Simulation summary

formula  space group  system  method  remark  result
amorphous oxide with a metal composition of In:Ga:Zn = 1:3:6  -  Ga atom (bonded to 5 O; 3.94 Å from the defect) at interstitial H (charge -1; as a hydroxyl; nearest metals Zn at 2.4 Å, Zn at 2.4 Å, Zn at 2.6 Å, Zn at 2.7 Å and In at 2.7 Å)  r²SCAN  not checked against measurements; a learned potential made the glass; it may ionize in a larger cell; metals trap two of the electrons, and in HSE06 such forms are almost never as stable as charge +1; without the cell's charged background, about 0.2 eV higher per unit of positive charge; with the core hole its sign may differ  initial-state ΔBE(Ga 1s) vs. the Ga mean in the defect-free film 0.70 eV; initial-state Ga 1s core-level binding energy shift relative to the same atom in the defect-free structure 0.19 eV
wurtzite GaN  -  gallium–nitrogen divacancy (V_Ga–V_N), charge +3, spin 3/2, about Cs symmetry, nucleus: N with 3 Ga at 1.93 to 1.94 Å, with the most spin, mean of 3 alike  HSE06  a state with opposed spins is lower; the ground state is unsure  principal component of A(¹⁴N) with the smallest absolute value -1.85 MHz; intermediate-magnitude principal value of the ¹⁴N hyperfine tensor -1.94 MHz; principal ¹⁴N hyperfine coupling constant of largest magnitude 37.1 MHz; core spin-polarisation contribution to the ¹⁴N Fermi contact term -13.2 MHz
Si  Fd-3m  interstitial Al at the Frank partial of vacancy type, Burgers vector 1/3⟨111⟩, line along ⟨110⟩, fault plane (111), core structure: 5/7 ring, with every atom fourfold, one defect per 15.4 Å of line  r²SCAN  -  nearest-neighbor distance of Al at the dislocation core, charge state 0 2.42 Å; Löwdin charge on Al at the dislocation core in charge state 0 0.17 e; Hirshfeld magnetic moment of Al at the dislocation core in charge state 0 0.11 μB; separation between the most favourable binding site and the centre of the dislocation core in charge state 0 2.1 Å; excess Voronoi volume of its most stable site in the clean dislocation core, for charge state 0 3.7 %
one Cr adatom on unsupported monolayer 1H-MoS₂ with both S sites of one vertical column occupied by O  -  landing site, 81 atoms in the sheet supercell  HSE06+rVV10 on r2SCAN+rVV10 geometries  -  highest occupied molecular orbital (HOMO) energy with respect to the vacuum on the atom's side of the sheet -5.44 eV; LUMO energy relative to the vacuum level on the atom's side -4.01 eV
bare W(110) surface  -  reaction [C2H5O]* + Mo(NtBu)2(NMe2)2 → NMe2* + [C2H5O]Mo(NtBu)2(NMe2) (Mo(NtBu)2(NMe2)2 = bis(tert-butylimido)bis(dimethylamido)molybdenum) at a full inhibitor layer of ethanol (bound by EtOH → C2H5O* + ½ H2; 6.7 per nm²), 1.48 nm² supercell, gas pressure 10 Pa  transition-state theory on optB88-vdW//r2SCAN+rVV10  not checked against measurements; a higher saddle may lie on the way; an inhibitor lifts off the surface, over an unknown barrier; from a constrained structure, not a true saddle; with estimated vibrations  Arrhenius activation energy at 250 °C, relative to the adsorbed state 2.76 eV; log10[k(250 °C)/s⁻¹] for the adsorbed precursor state reacting -17.3; log10 of the backward rate constant (s⁻¹) at 250 °C -3.9; log10 of the reactive uptake coefficient at 250 °C -27.8
amorphous TiO₂ with 4.1 OH per 100 Å² of surface  -  MoO2Cl2 adsorbed on a full inhibitor layer of aniline (bound by aniline + OH* → C6H6N* + H2O; 2.7 per nm²), 1.46 nm² supercell, gas pressure 10 Pa  transition-state theory on HSE06-D3(BJ)//r2SCAN+rVV10  not checked against measurements; one patch of a glass that a learned potential made; with estimated vibrations  log10 of the equilibrium site occupancy (fraction of sites) by the intact molecule at 400 °C, neglecting reactions -1.6
reaction 3 Mo(PF3)6(g) + 1/2 Si2H6(g) → Mo3Si(s) + 18 PF3(g) + 3/2 H2(g)  -  -  rev-vdW-DF2  this method missed its lab check, putting depositions too far uphill  reaction energy (electronic) 7.67 eV; free energy of reaction, ΔGr, at 200 °C and a partial pressure of 1 bar for each gas -6.00 eV; free energy of reaction, ΔGr, at 300 °C and a partial pressure of 1 bar for each gas -8.57 eV; free energy of reaction, ΔGr, at 400 °C and a partial pressure of 1 bar for each gas -11.09 eV
N on O's site in amorphous In-Ga-Zn oxide (In:Ga:Zn = 5:1:3)  -  at an O site originally bonded to Zn at 2.10 Å, In at 2.10 Å, In at 2.12 Å, In at 2.33 Å  DD-PBE0  a learned potential made the glass; not checked against measurements, and a related check on crystals missed; a single hole may be bound too weakly; one site in one model  effective correlation energy U -0.03 eV
adlayer of RhCp on Rh(211)  -  lateral cell area: 1.78 nm²  optB88-vdW//rev-vdW-DF2  not checked against measurements; a forced packing, past saturation  average formation energy per adsorbate with respect to solid Rh, CH₄ gas and H₂ gas, 5.1 adsorbates/nm² 5.33 eV
interstitial H at the (10 6̄ 4̄ 1)/(8 6̄ 2̄ 9̄) asymmetric grain boundary (70°) of hcp Ru  -  site ranked 36 of 112 by stability with a machine-learned interatomic potential (1 = most stable), 0.99 solute atoms/nm²  PBEsol + Landauer transport  the same calculation in r2SCAN missed its lab check on pure metals' clean boundaries  additional specific resistance due to the solute 0.005 fΩ m²; specific resistance 0.768 fΩ m²; average electron reflection coefficient, incident from the (10 6̄ 4̄ 1) grain 51.7 %; average electron reflection coefficient, incident from the (8 6̄ 2̄ 9̄) grain 57.6 %; Landauer conductance per unit area 0.7119 ×10¹⁵ S/m²
gas-phase electron-impact dissociative ionization e + RhOF → RhO⁺ + F + 2e  -  -  PBE0-D3(BJ)//ωB97X-D3(BJ)  not checked against measurements  thermodynamic energy threshold E_thr at 0 K 12.73 eV
gaseous PH2(OSiMe3)⁺  -  doublet, cation of: (trimethylsiloxy)phosphine  ωB97X-D3(BJ)  -  center–ligand internuclear distance R(P–H) 1.412 Å; P–O separation 1.524 Å; H–P–H interatomic angle 109 degrees; minimum H-P-O angle 109 degrees; ∠(H–P–O)_max 113 degrees
gas-phase reaction Hf(CH3O)3Cp + Si(OH)2(OSiH3)2 → Hf(OSi(OH)(OSiH3)2)(CH3O)2Cp + CH3OH  -  second reactant: a molecular model of a geminal silanol; surface modeled: silica  PBE0-D3(BJ)//ωB97X-D3(BJ)  not checked against measurements; the saddle lies below the separated products  enthalpy barrier at 298 K with respect to the free reactants on the singlet potential energy surface -48.5 kJ/mol
monoclinic HfO₂  P2₁/c  Ti in an interstitial position (Tiᵢ), charge +2, atom: O with 1 Ti at 1.93 Å and 3 Hf at 2.16 to 2.25 Å, 1.9 Å from the defect  r2SCAN ΔSCF  such values missed their lab check; the ground state's spin is unsure  oxygen 1s core-electron binding energy minus its value at the same site in the defect-free lattice 1.05 eV; O 1s core-level shift with respect to the site-averaged pristine bulk value 0.81 eV; initial-state component of the oxygen 1s XPS chemical shift, referenced to the same crystallographic site in the defect-free host 1.18 eV; final-state relaxation contribution to the O 1s BE shift from the perfect-lattice value at the same site -0.13 eV
CH₂-bridged OSG (SiCOH) with CH₂ at 25% of the bridging sites (modeled as Si₃₂C₁₆O₄₈H₃₂)  -  reaction Si-O + H2O → Si-OH + H-O of one molecule with one Si-O bond, minimum from a search over such bonds  rev-vdW-DF2 on r2SCAN+rVV10 geometries  the same calculation in r2SCAN+rVV10 missed its lab check on reaction energies; the glass is a bond-switching model  energy change on reaction, starting from the free gas and the gas-free glass (negative when favoured) -0.42 eV
SiCl3CH3 adsorbed on Si-terminated hexagonal MoSi2(10-11)  -  -  rev-vdW-DF2  this method missed its lab check on binding energies  harmonic Gibbs free energy of adsorption at 10 Pa and 200 °C 0.74 eV; harmonic Gibbs free energy of adsorption at 10 Pa and 300 °C 0.98 eV; harmonic Gibbs free energy of adsorption at 10 Pa and 400 °C 1.21 eV